First-principles data

| formula | symmetry | functional | ΔE_f [eV/atom] |
|---|---|---|---|
| Fe4W2O9 | C2/c | r2SCAN+U | -1.7 |
| Na2CoN | No. 164 | r2SCAN meta-GGA | -0.1 |
| BaBiSnF7 | No. 2 | r2SCAN meta-GGA | -3.0 |
| SnSbTe | P-3m1 | r2SCAN+rVV10 | -0.2 |
| MoBO3 | No. 167 | r2SCAN meta-GGA | -2.2 |
| Sr4Ti3VN8 | P4mm | revTPSS | -1.3 |
| CuHfF2 | No. 139 | r2SCAN meta-GGA | -2.3 |
| SrLaFe3O7 | No. 4 | HSE06 hybrid DFT | -2.4 |